CoV₈ (space group I4/mmm) by DFT (r2SCAN) → K_0 190 GPa
Ir₅Pt (space group P4/mmm) by DFT (r2SCAN) → K_0 356 GPa
SrNi2(AsO4)2 (space group R-3) by r2SCAN+U → K_0 73 GPa
Ba₂GaMg₁₆ (space group R3m) by DFT (r2SCAN) → K_0 33 GPa
NaZr2AsTe2 (space group R-3m) by DFT (LDA) → K_0 62 GPa
NbGeSb (space group P4/nmm) by r2SCAN+rVV10 → K_0 136 GPa
ordered Mg₀.₇₅Zn₀.₂₅O (space group Pm-3m) by DFT (r2SCAN) → K_0 175 GPa
GaAl3N4 (space group Cm) by DFT (r2SCAN) → K_0 208 GPa
La3Ni3Bi (space group P63/m) by r2SCAN+rVV10 → K_0 53 GPa
Cs₂O₄Ru (space group Pnma) by r2SCAN+rVV10 → K_0 27 GPa
Cr₃DyMg₂S₈ (space group R-3m) by r2SCAN+rVV10 → K_0 80 GPa
α-B₂O₃ (space group P3₁21) by r2SCAN+rVV10 → K_0 60 GPa [lab value: B2O3 (amorphous): bulk modulus = 13 GPa (adiabatic)]
1T-S₂Ti (space group P-3m1) by r2SCAN+rVV10 → K_0 42 GPa [lab value: bulk modulus = 45.9 GPa]
C2O2N2Br2 (space group P21/c) by r2SCAN+rVV10 → K_0 10 GPa
Co₂GeV (space group Fm-3m) by DFT (r2SCAN) → K_0 222 GPa
Mo4N3 (space group P63/mmc) by DFT (r2SCAN) → K_0 350 GPa
Ca₆Pd₅ (space group C2/m) by DFT (r2SCAN) → K_0 41 GPa
Mo2NiP (space group P21/m) by DFT (r2SCAN) → K_0 255 GPa
Hf₂N₂Sc (space group Immm) by DFT (PBEsol) → K_0 178 GPa
LaPt3 (space group Pm-3m) by DFT (r2SCAN) → K_0 156 GPa
C₁₈CrRh₁₇V₃₆ (space group P-6m2) by DFT (r2SCAN) → K_0 252 GPa
Al₃MoRu₄ (space group Im-3m) by DFT (r2SCAN) → K_0 246 GPa
CuZnGaSe3 (space group I-42d) by r2SCAN+rVV10 → K_0 71 GPa
Nb₂Si (space group I4/mcm) by DFT (PBEsol) → K_0 203 GPa